DFT results

r²SCAN gives Bi1 Co5 Ti1 (space group P-3, trigonal) a crystal density of 9.08 g/cm3, a decomposition energy (negative if stable) of 78 meV/atom, a cohesive energy of 4.41 eV per atom and a total density of states (TDOS) at EF of 0.57 per eV per atom. r²SCAN+rVV10 predicts that SiN2O7 (space group P-1) has a crystal density of 2.24 g/cm3, a decomposition energy (negative if stable) of 29 meV/atom and a cohesive energy of 4.47 eV per atom. r²SCAN+U predicts that Ca1 F6 Mn2 (space group I4/mmm, tetragonal) has a crystal density of 4.01 g/cm3. r²SCAN predicts that Ca2Nd2Cu3O8 (space group I4/mmm) has a crystal density of 6.24 g/cm3 and a decomposition energy (negative if stable) of 21 meV/atom. r²SCAN+rVV10 predicts that Mg1 O5 Si1 Te1 (space group P-1, triclinic) has a crystal density of 4.29 g/cm3, a decomposition energy (negative if stable) of 13 meV/atom and a cohesive energy of 5.29 eV per atom. r²SCAN predicts that Hf2NbFe (space group P4/nmm) has a crystal density of 11.49 g/cm3, a decomposition energy (negative if stable) of 113 meV/atom, a cohesive energy of 5.94 eV per atom and a total density of states (TDOS) at EF of 0.88 per eV per atom. r²SCAN+rVV10 predicts that Sb2 Sn2 Sr1 (space group R-3m, rhombohedral) has a crystal density of 5.88 g/cm3, a decomposition energy (negative if stable) of -7 meV/atom, a cohesive energy of 3.40 eV per atom and a total density of states (TDOS) at EF of 0.03 per eV per atom. r²SCAN+rVV10 gives ZrSn2O4 (space group I4/mmm) a crystal density of 6.52 g/cm3, a decomposition energy (negative if stable) of 69 meV/atom and a cohesive energy of 5.87 eV per atom. r²SCAN predicts that Al1 Au2 (space group Pnma, orthorhombic) has a crystal density of 14.14 g/cm3, a cohesive energy of 3.80 eV per atom and a total density of states (TDOS) at EF of 0.195 per eV per atom. r²SCAN gives Au2 Mn1 Zr1 (space group P4/mmm, tetragonal) a crystal density of 12.39 g/cm3, a decomposition energy (negative if stable) of 80 meV/atom, a cohesive energy of 4.40 eV per atom and a total density of states (TDOS) at EF of 0.45 per eV per atom. r²SCAN predicts that Pt2 Sc1 Ti1 (space group C2, monoclinic) has a crystal density of 11.66 g/cm3, a decomposition energy (negative if stable) of 8 meV/atom, a cohesive energy of 6.18 eV per atom and a total density of states (TDOS) at EF of 0.43 per eV per atom. r²SCAN predicts that Al1 Cu1 (space group C2/m, monoclinic) has a crystal density of 5.69 g/cm3, a cohesive energy of 3.87 eV per atom and a total density of states (TDOS) at EF of 0.294 per eV per atom. Experimentally, Al1 Cu1 (η, C2/m) has a density of 5.31 g/cm³. r²SCAN gives Ag4 Ca1 O3 (space group P-1, triclinic) a crystal density of 6.84 g/cm3, a decomposition energy (negative if stable) of 36 meV/atom and a cohesive energy of 3.66 eV per atom. r²SCAN gives Nb3In (space group P2/m) a crystal density of 8.67 g/cm3, a cohesive energy of 5.44 eV per atom and a total density of states (TDOS) at EF of 0.857 per eV per atom. r²SCAN+rVV10 gives S1 Sb2 Se3 Sn1 (space group Pnma, orthorhombic) a crystal density of 5.48 g/cm3, a decomposition energy (negative if stable) of 26 meV/atom and a cohesive energy of 3.22 eV per atom. r²SCAN+rVV10 predicts that Ga2 O1 Ru1 S2 (space group P1, triclinic) has a crystal density of 4.96 g/cm3, a decomposition energy (negative if stable) of 181 meV/atom, a cohesive energy of 4.54 eV per atom and a total density of states (TDOS) at EF of 0.18 per eV per atom. r²SCAN gives Mg1 Rb4 Te9 Ti4 (space group R3m, rhombohedral) a crystal density of 4.82 g/cm3, a decomposition energy (negative if stable) of 64 meV/atom, a cohesive energy of 3.44 eV per atom and a total density of states (TDOS) at EF of 0.11 per eV per atom. r²SCAN predicts that La1 O6 Sc3 (space group P6_3/mmc, hexagonal) has a crystal density of 4.84 g/cm3, a decomposition energy (negative if stable) of 293 meV/atom and a cohesive energy of 6.86 eV per atom. r²SCAN+rVV10 gives Nb1 Ru1 S4 (space group C2/m, monoclinic) a crystal density of 4.68 g/cm3, a decomposition energy (negative if stable) of 114 meV/atom, a cohesive energy of 5.16 eV per atom and a total density of states (TDOS) at EF of 0.17 per eV per atom. r²SCAN+rVV10 predicts that As1 Hf1 Mg2 (space group Pm, monoclinic) has a crystal density of 5.90 g/cm3, a decomposition energy (negative if stable) of 101 meV/atom, a cohesive energy of 3.84 eV per atom and a total density of states (TDOS) at EF of 0.35 per eV per atom. SCAN predicts that As2 Mn4 Pb1 (space group P6_3/mmc, hexagonal) has a crystal density of 7.27 g/cm3 and a total density of states (TDOS) at EF of 0.55 per eV per atom. r²SCAN+rVV10 predicts that F8 Ru1 Zr1 (space group P-1, triclinic) has a crystal density of 4.42 g/cm3, a decomposition energy (negative if stable) of 31 meV/atom and a cohesive energy of 4.96 eV per atom. r²SCAN+rVV10 gives Sc2 Se1 Te2 (space group Fdd2, orthorhombic) a crystal density of 5.07 g/cm3. r²SCAN+rVV10 predicts that As9F (space group P-3) has a crystal density of 3.89 g/cm3, a decomposition energy (negative if stable) of 47 meV/atom and a cohesive energy of 3.10 eV per atom.